At the PBEsol on HSE06 geometries level, the Nb–vacancy complex (Nb_Zr–v_O) in m-zirconium dioxide (charge 0, spin 1/2, on the O site with 4 Zr at a mean 2.21 Å, about C1 symmetry, nucleus: Zr with 6 O at 2.07 to 2.22 Å, 3.39 Å from the atom with the most spin) (remark: hardly checked against measurements for such a metal; the isotropic part is numerically unsure by about 3 MHz; the isotropic part lacks core polarization) shows an a_iso(⁹¹Zr) of 10.3 MHz.